Computed values

crystal	space group	theory	result
ZrPtAu	I4mm, #107	r2SCAN	Fermi-level DOS including spin-orbit effects 0.36 per eV per atom
LaYPdAu	F-43m, #216	r2SCAN	Fermi-level DOS including spin-orbit effects 0.74 per eV per atom
NaGeTeO5	C2/c	r2SCAN	Fermi-level DOS including spin-orbit effects 0.07 per eV per atom
Pt<sub>6</sub>GaGe	I-42m, #121	r2SCAN	Fermi-level DOS including spin-orbit effects 0.58 per eV per atom
Ti6SiSb2	P-62m	r2SCAN	Fermi-level DOS including spin-orbit effects 0.41 per eV per atom
SrIrAl	P4/nmm, #129	r2SCAN	Fermi-level DOS including spin-orbit effects 0.38 per eV per atom
ordered Sn<sub>3</sub>AsTe<sub>1.5</sub>S<sub>0.5</sub>	C2/m, #12	r²SCAN+rVV10	Fermi-level DOS including spin-orbit effects 0.42 per eV per atom
SrPtZn2Ge	Imm2	r2SCAN	Fermi-level DOS including spin-orbit effects 0.47 per eV per atom
Pd<sub>5</sub>Sn<sub>7</sub>	C2, #5	r2SCAN	Fermi-level DOS including spin-orbit effects 0.33 per eV per atom
LiIrGa2	Fm-3m	r2SCAN	Fermi-level DOS including spin-orbit effects 0.36 per eV per atom
Nb3W13	Amm2	r2SCAN	Fermi-level DOS including spin-orbit effects 0.37 per eV per atom; cohesive energy including spin-orbit coupling 7.40 eV/atom
Ti2Ir2PdCuAl2	P-4m2	r2SCAN	Fermi-level DOS including spin-orbit effects 0.63 per eV per atom